{"compound": "Mn2Co2SiGe", "space_group": "Pmn21", "method": "PET-OMat-S (machine-learned potential)", "transverse speed of sound in a polycrystal [km/s]": 3.068, "elastic Debye temperature [K]": 440.7}
{"compound": "Cd4MgS3TeSe", "space_group": "Cm", "method": "SevenNet-0 (machine-learned potential)", "transverse speed of sound in a polycrystal [km/s]": 1.728, "elastic Debye temperature [K]": 190.4}
{"compound": "PbSn3MgSe5", "space_group": "Cm", "method": "SevenNet-l3i5 (machine-learned potential)", "transverse speed of sound in a polycrystal [km/s]": 1.831, "elastic Debye temperature [K]": 202.7}
{"compound": "ZnCaSr3Ba", "space_group": "I4/mmm", "method": "r²SCAN", "transverse speed of sound in a polycrystal [km/s]": 1.681, "elastic Debye temperature [K]": 155.0}